interstitial H in amorphous In-Al-Zn oxide (In:Al:Zn = 3:1:2), 154-atom sample no. 2 | DD-PBE0 + transition-state theory with r2SCAN prefactors (remark: a learned potential made the glass; the activation energy is too high, to judge by measurements on In-Ga-Zn oxides) | activation energy for defect diffusion (charge +1, 100–400 °C) 1.34 eV | log10 of the pre-exponential factor of the diffusion coefficient in cm²/s, q = +1, from 100 to 400 °C -1.0
interstitial H in amorphous In2O3 (in cells of 150 atoms), 150-atom sample no. 2 | DD-PBE0 + transition-state theory with r2SCAN prefactors (remark: a learned potential made the glass; the activation energy is too high, to judge by measurements on In-Ga-Zn oxides) | activation energy for defect diffusion (charge +1, 100–400 °C) 1.41 eV | log10 of the pre-exponential factor of the diffusion coefficient in cm²/s, q = +1, from 100 to 400 °C -1.5
amorphous indium titanium oxide (In:Ti = 5:1 in atomic ratio) with interstitial hydrogen, mean over samples | HSE06 (relaxed in HSE06) + transition-state theory with r2SCAN prefactors (remark: a learned potential made the glass; the activation energy is too high, to judge by measurements on In-Ga-Zn oxides) | activation energy for defect diffusion (charge +1, 100–400 °C) 1.29 eV